Calculated properties

EAM (force field) gives CoNiCu₂ (P4/mmm, tetragonal) a bulk elastic modulus of 147 GPa.
DFT-PBEsol gives ordered W₁.₅Mo₃.₅Ta (Immm, orthorhombic) a bulk elastic modulus of 281 GPa.
PET-MAD-S 1.6 (machine-learned potential) gives AgCu₃Rb₂Fr₂Te₄ (Cm, monoclinic) a bulk elastic modulus of 27 GPa.
DFT-PBEsol gives Pd₆Sc₂ZrMg₃ (Immm, orthorhombic) a bulk elastic modulus of 119 GPa.
MACE-MPA-0 (machine-learned potential) predicts that CaSiTeO₆ (P6̄c2, hexagonal) has a bulk elastic modulus of 115 GPa.
MACE-MPA-0+D3(BJ) (machine-learned potential) predicts that AgAlTe₂ (silver aluminium telluride) (P3m1, trigonal) has a bulk elastic modulus of 56 GPa.
DFT-PBEsol gives ordered InP₀.₅Sb₀.₅ (C2/m, monoclinic) a bulk elastic modulus of 66 GPa.
DFT-PBEsol gives ZnSr₂O₂Cl₂ (C2/m, monoclinic) a bulk elastic modulus of 48 GPa.
DFT-r2SCAN predicts that ordered Ge₀.₅Si₀.₅S₂ (I4̄, tetragonal) has a bulk elastic modulus of 27 GPa.
DFT-PBEsol predicts that Al₂Ru (I4/mmm, tetragonal) has a bulk elastic modulus of 179 GPa.
DFT-PBEsol gives LaCdSi (I41md) a bulk elastic modulus of 76 GPa.
PET-OMAD-S (machine-learned potential) predicts that TiSi₄TaC₆ (P3m1, trigonal) has a bulk elastic modulus of 196 GPa.